Calculated properties

Within RPBE//r²SCAN+rVV10, the clean SrO-terminated tetragonal SrTiO<sub>3</sub>(001) surface after substitution of 2.5 O nm⁻² by 2 Br each (periodic surface cell, 1.21 nm² in area) (remark: a rebuilt layer, which a real surface needn't reach) is found to have a shift of the vacuum level from the unmodified surface (against the potential deep in the slab) of 3.19 eV.